An O atom (bonded to 1 Ga and 3 Zn; to 1 Ga and 2 Zn without the defect; 2.87 Å from the defect) at an O vacancy holding one H (charge +1; as H on metal; the missing O was bonded to 1 In, 2 Ga and 1 Zn; nearest metals Ga at 2.0 Å, Ga at 2.0 Å, Zn at 2.1 Å, In at 2.4 Å and Zn at 3.7 Å) in amorphous InGaZnO4 of low density (5.24 g/cm³) was studied in r2SCAN (remark: such values missed their lab check; a learned potential made the glass; the structure isn't a minimum in HSE06), where its electric quadrupole coupling constant C_Q of the O-17 nucleus equals -2.49 MHz and its η (EFG) equals 0.35. Within optB88-vdW//r2SCAN+rVV10, the reaction O-H* + SiMe(NMe2)3 → O-SiMe(NMe2)2* + HNMe2 (SiMe(NMe2)3 = tris(dimethylamino)(methyl)silane) on amorphous SiO₂ film surface with an areal OH density of 4.1/nm² (1.45 nm² of surface per supercell) (remark: r2SCAN+rVV10 missed its lab check on barriers; one patch of a glass that a learned potential made; the slab has a lower form) is found to have a transition-state energy relative to the adsorbed state of 0.68 eV, an ETS relative to the separated reactants of -0.78 eV and a largest step barrier relative to a minimum on the path of 0.94 eV.